Calculated properties

When EuB2O3F2 (P321) is calculated with r2SCAN+rVV10, the mass density is 5.66 g/cm³ and the E_coh is 6.33 eV atom⁻¹.

When LaRh (Fm-3m) is calculated with r²SCAN, the mass density is 8.13 g/cm³, the E_hull (compound itself excluded from the hull) is 166 meV/atom, the E_coh is 5.33 eV atom⁻¹ and the DOS(EF) is 0.17 per eV per atom.

We ran PBEsol+U on FeAsO4 (Cmcm) and found that its strongest IR peak position is 658 1/cm, its IR intensity of the strongest mode is 1139 km/mol per formula unit, its summed intensity of all IR-active modes per unit volume is 78.93 km/mol per Å³, its strength of the most intense infrared absorption line normalised to the summed strength of all lines is 21 % and its maximum phonon frequency ω_max at the Gamma point (no NAC) is 852 1/cm.

When PdSi2S5 (Cm) is calculated with HSE06, the calculated minimum direct band gap is 2.86 eV.